Calculated properties

| formula | case | theory | remark | result |
|---|---|---|---|---|
| a free-standing (101) film of 12 cation layers cut from polar orthorhombic (Pca21) ZrO2 | polar axis c, bare, faces named by its polarization as cut | one-shot HSE06 on r2SCAN+rVV10 orbitals and geometries | not checked against measurements; the film left that phase as it relaxed, and what it became depends on the search | surface excess energy per unit area relative to the parent crystal, averaged over both sides 1.728 J/m²; ΔE vs. bulk monoclinic (P21/c) 395.7 meV per cation |
| free-standing HfO2 slab (parent phase: polar orthorhombic Pca21, orientation: (111), cation layers: 5) | polar axis c, 1×2 cell, with 1 × (OH⁻ added on the positive face and H⁺ added on the negative face) per 90 Å² cell | one-shot HSE06 on r2SCAN+rVV10 orbitals and geometries | not checked against measurements; includes the effect of the field from its faces' net charge | surface excess energy per unit area relative to the parent crystal and gaseous H2O at 0 K, averaged over both sides 1.131 J/m²; formation energy relative to monoclinic P21/c bulk and gas-phase H2O at 0 K 388.9 meV per cation; adsorption energy ΔE_ads of H2O on the bare slab, normalized per pair of surface charges added (negative if stabilizing) -2.534 eV |